Simulation summary

| Formula | Space group | Theory | Remark | Magnetic moment per atom [Bohr magnetons per atom] |
|---|---|---|---|---|
| MgAu2RhO4 | C2/m | r²SCAN | - | 0.00 |
| GdClF | #160 | r2SCAN+rVV10 | the magnetic order is undecided | 2.67 |
| NbI2Br2 | #8 | r2SCAN+rVV10 | - | 0.00 |
| thallium molybdenum chloride TlMoCl4 | #63 | r2SCAN+U+rVV10 | - | 0.00 |
| intermetallic Ba5Rh5Sn | #187 | r²SCAN | - | 0.26 |
| KNaCoFe2O5 | P21 | r²SCAN | - | 0.00 |
| copper indium tin selenide CuInSnSe4 | #82 | r2SCAN+rVV10 | - | 0.00 |
| platinum hafnium telluride Pt2HfTe2 | #166 | optB88-vdW | - | 0.00 |
| manganese niobium oxide MnNbO4 | #12 | r2SCAN+U | - | 0.00 |
| B2C2N | #166 | r²SCAN | - | 0.00 |
| potassium lithium indium oxide K2Li3In3O7 | #157 | r²SCAN | - | 0.00 |
| cesium thallium yttrium sulfide CsTlY2S4 | #10 | HSEsol | - | 0.00 |
| strontium lead fluoride SrPbF4 | #123 | r²SCAN | - | 0.00 |
| intermetallic LiZrIrSn | #216 | GGA-PBE | - | 0.00 |
| potassium sodium bismuth fluoride K2NaBiF6 | #225 | r²SCAN | - | 0.00 |
| intermetallic ZrGa | #141 | GGA-PBE | - | 0.00 |
| La4PtIn2Ge3 | Immm | GGA-PBE | - | 0.00 |
| intermetallic Li3NdBi2 | #164 | r²SCAN | 4f moments left out | 0.00 |
| strontium thioaluminate (SrAl2S4) | #66 | GGA-PBE | - | 0.00 |
| Ba4O(IO6)(OH) | #38 | r2SCAN+rVV10 | - | 0.00 |
| vanadium rhenium bromide VReBr6 | #162 | r2SCAN+U+rVV10 | - | 0.00 |
| H2S3Cl3F3 | #1 | r2SCAN+rVV10 | - | 0.00 |
| Ni2(OH)4·H2O | #1 | r2SCAN+rVV10 | - | 0.00 |
| LiBeBO3 | #4 | r²SCAN | - | 0.00 |